Compound, Case, Functional, Remark, "E_bind (>0 if bound) with respect to 2 separate H_i at 4.1 Å inside a-SiO2, EF at the a-InGaZnO4 valence-band maximum [eV]", "H binding energy, positive when bound, referenced to 2 separate H_i 4.1 Å into a-SiO2, EF at the CBM of a-InGaZnO4 [eV]"
oxygen vacancy with 2 incorporated hydrogen atoms near the interface of amorphous SiO2 on amorphous InGaZnO4, 0.7 Å into the amorphous InGaZnO4 from interface 2, DFT-r2SCAN, one site in one model; a lower structure may be missing; the passivant doesn't stay bonded at the defect; includes a wider rearrangement of the stack; an unsure charge correction; its depth differs with its charge; not checked against measurements, 1.60, 1.60